Computed values

Within r2SCAN, Ga2Mo2TaB4 (space group P4_2/mmc) is found to have a bulk modulus of 250 GPa.
Within r2SCAN+U, Mo3O4 (space group I4_1/amd) is found to have a bulk modulus of 144 GPa.